[r²SCAN] Sn2Pt [No. 14], (010) facet, thickness t = 9.9 Å: E_surf = 0.87 J m⁻²
[GGA-PBEsol] WNbTaSi6 [No. 42], (100) facet, thickness t = 6.9 Å: E_surf = 2.37 J m⁻²
[HSE] MoTa3 [No. 129], (100) facet, thickness t = 9.7 Å (remark: doubtful: it includes the strain energy of another functional's geometry): E_surf = 3.13 J m⁻²
[GGA-PBEsol] CoMn4Ti5 [No. 123], (110) facet, thickness t = 4.2 Å: E_surf = 2.53 J m⁻²
[PET-OMat-S (machine-learned potential)] LaCoIrGe2 [I-4m2], (100) surface, 8.2 Å film: E_surf = 1.29 J m⁻²
[PET-OMAD-S (machine-learned potential)] AuHgS [C2/m], (001) surface, 12.9 Å film: E_surf = 0.59 J m⁻²
[MACE-MPA-0 (machine-learned potential)] In2SeS [No. 31], (110) facet, thickness t = 7.6 Å (remark: doubtful: a label or description may not fit the structure that was computed): E_surf = 0.29 J m⁻²
[HSE] NbBi2NaO6 [No. 14], (010) facet, thickness t = 9.1 Å: E_surf = 0.46 J m⁻²
[SOGGA] RhRu5 [No. 187], (11-20) facet, thickness t = 4.0 Å (remark: doubtful: it includes the strain energy of another functional's geometry): E_surf = 3.69 J m⁻²
[r²SCAN] Zr5FePt2 [Pbam], (100) surface, 3.6 Å film: E_surf = 1.51 J m⁻²
[PET-OMat-S (machine-learned potential)] TiNiSi2 [P4/nmm], (101) surface, 9.8 Å film: E_surf = 1.89 J m⁻²
[r²SCAN] Co2RhRb2S4 [No. 69], (110) facet, thickness t = 7.4 Å: E_surf = 0.85 J m⁻²